[r²SCAN] monoclinic ZrO2 in P21/c, C on O's site next to interstitial H (remark: C_O–H_i(+7) may not be converged; C_O–H_i(+5) may not be converged): (5+/7+) thermodynamic transition level above the valence band edge = 1.45 eV
[r²SCAN] 3C-SiC in F-43m, Al on Si's site next to B on C's site: (-/0) thermodynamic transition level above the valence band edge = 0.64 eV, (2-/-) thermodynamic transition level above the valence band edge = 1.69 eV
[HSE] α-GaN, Li incorporated on the Ga sublattice adjacent to Mn incorporated on the Ga sublattice (Li_Ga–Mn_Ga): (0/+) thermodynamic transition level above the valence band edge = 0.42 eV, (0/+) thermodynamic transition level below the conduction band edge = 2.78 eV, (-/0) thermodynamic transition level above the valence band edge = 1.25 eV, (-/0) thermodynamic transition level below the conduction band edge = 1.95 eV, (2-/-) thermodynamic transition level above the valence band edge = 1.83 eV, (2-/-) thermodynamic transition level below the conduction band edge = 1.36 eV
[r²SCAN] zinc-blende InP in F-43m, Be on In's site next to a vacancy of In (remark: Be_In–v_In(0) can rearrange into a lower defect; the host may rearrange around Be_In–v_In(0); Be_In–v_In can rearrange into a lower defect): (3-/0) thermodynamic transition level above the valence band edge = 0.92 eV
[DD-RSH-CAM] ordered Mg0.25Cd0.75Te in #215, In incorporated on the Cd sublattice (In_Cd) (remark: further charges may be stable): (0/+) thermodynamic transition level above the valence band edge = 2.30 eV, (0/+) thermodynamic transition level below the conduction band edge = 0.16 eV, (-/0) thermodynamic transition level above the valence band edge = 2.33 eV, (-/0) thermodynamic transition level below the conduction band edge = 0.13 eV
[PBE0] wurtzite AlN, Be incorporated on the Al sublattice adjacent to Ga incorporated on the Al sublattice (Be_Al–Ga_Al): (-/0) thermodynamic transition level above the valence band edge = 1.37 eV
[r2SCAN+rVV10 with HSE06 band edges] FeOCl-type INTi, vacancy on the I sublattice (V_I): (0/+) thermodynamic transition level above the valence band edge = 0.54 eV, (0/+) thermodynamic transition level below the conduction band edge = 0.01 eV
[r2SCAN with HSE06 band edges] benitoite-type BaO9Si4, vacancy on the Si sublattice (V_Si), 6k site at (0.45, 0.03, 0.25): (2-/-) thermodynamic transition level above the valence band edge = 3.03 eV, (2-/-) thermodynamic transition level below the conduction band edge = 3.16 eV, (4-/2-) thermodynamic transition level above the valence band edge = 3.54 eV, (4-/2-) thermodynamic transition level below the conduction band edge = 2.65 eV
[r2SCAN with HSE06 band edges] InMg2N4P in #31, vacancy on the In sublattice (V_In): (3-/2-) thermodynamic transition level above the valence band edge = 2.32 eV, (3-/2-) thermodynamic transition level below the conduction band edge = 0.90 eV
[HSE] YWN3 in P21/m, interstitial H: (0/+) thermodynamic transition level above the valence band edge = 2.36 eV, (0/+) thermodynamic transition level below the conduction band edge = 0.03 eV
[r2SCAN with HSE06 band edges] Al3Ge2O14SbSr3 in #150, H in an interstitial position (H_i): (-/+) thermodynamic transition level above the valence band edge = 4.02 eV, (-/+) thermodynamic transition level below the conduction band edge = 1.45 eV
[r2SCAN with HSE06 band edges] α-Si3N4 in P31c, C on N's site, site 2a at 0 0 0.29: (0/+) thermodynamic transition level above the valence band edge = 1.28 eV, (0/+) thermodynamic transition level below the conduction band edge = 4.85 eV, (-/0) thermodynamic transition level above the valence band edge = 2.72 eV, (-/0) thermodynamic transition level below the conduction band edge = 3.41 eV
[HSE] wurtzite OZn, Mg incorporated on the Zn sublattice adjacent to a vacancy on the O sublattice (Mg_Zn–V_O): (0/2+) thermodynamic transition level above the valence band edge = 1.76 eV, (0/2+) thermodynamic transition level below the conduction band edge = 0.77 eV
[HSE] K3N11P6 in #213, H in an interstitial position (H_i): (-/+) thermodynamic transition level above the valence band edge = 3.11 eV, (-/+) thermodynamic transition level below the conduction band edge = 2.29 eV
[DD-RSH-CAM] Al6O11Sr2 in #58, Cl incorporated on the O sublattice (Cl_O), 4g (0.06, 0.3, 0) (remark: further charges may be stable): (-/+) thermodynamic transition level above the valence band edge = 6.43 eV, (-/+) thermodynamic transition level below the conduction band edge = 1.70 eV
[r2SCAN+rVV10 with HSE06 band edges] As4Ca3In2 in #58, La incorporated on the Ca sublattice (La_Ca), 4g (0.28, 0.2, 0): (0/+) thermodynamic transition level above the valence band edge = 0.87 eV, (0/+) thermodynamic transition level below the conduction band edge = 0.01 eV